Simulation summary

cubic Ti4Pd3CaO12 (Im-3), electron transport / HSE06 + spin-orbit coupling / Seebeck coefficient at 600 K (doping 1e+18 per cm³) -783 μV/K / Seebeck coefficient at 600 K (doping 1e+19 per cm³) -585 μV/K / Seebeck coefficient at 600 K (doping 1e+20 per cm³) -388 μV/K / Seebeck coefficient at 600 K (doping 1e+21 per cm³) -201 μV/K